DFT results

According to PBEsol on HSE06 geometries, a complex of Y replacing Al and La replacing Al in α-Al2O3 in R-3c (charge +1, spin 1/2, about C1 symmetry, nucleus: La with 10 O at 2.15 to 3.01 Å, part of the defect, 4.1 Å from the atom with the most spin) has a net unpaired spin inside the atomic Voronoi polyhedron of 0.042 electrons.
At the r²SCAN with semicore states level, a Ga atom (bonded to 5 O at 1.85 to 2.09 Å) in amorphous In-Ga oxide (In:Ga = 1:5) (defect-free, quenched sample 3) (remark: such values missed their lab check; a learned potential made the glass) shows a ⁷¹Ga NMR quadrupolar coupling parameter C_Q of 15.8 MHz.